When a substitutionally disordered alloy of Ir0.5Pd0.5F4 (Fdd2) is calculated with DFT (r2SCAN), the average palladium–fluorine nearest-neighbour (NN) separation is 1.96 Å and the average iridium–fluorine nearest-neighbour (NN) separation is 1.94 Å. When a pair made of the hydrogen interstitial and a phosphorus substitutional on silicon in sinoite (Si2N2O) is calculated with PBE0 (remark: some electrons of P_Si–H_i(-4) may be the host's own; P_Si–H_i(-4) may not be converged; the host may rearrange around P_Si–H_i(-4); some electrons of P_Si(-3) may be the host's own), the association energy (energy cost of separating the pair) for (P_Si-H_i)⁻⁴ from P_Si⁻³ + H_i⁻¹ is -0.18 eV. We ran r²SCAN+rVV10 on PdVTe4 (Cm) and found that its net magnetic moment of the monolayer is 1.1 μB per formula unit, its out-of-plane distance between a layer's outermost nuclei is 3.72 Å, its center-to-center distance between adjacent layers in the bulk is 6.19 Å and its shortest interatomic distance between layers is 3.66 Å. When the (011) surface of BaMn2O3 (Immm) (terminated by a half layer of Ba, with O beneath) is calculated with r²SCAN+U, the sphere-integrated magnetisation of the outermost manganese atoms is 3.94 μ_B.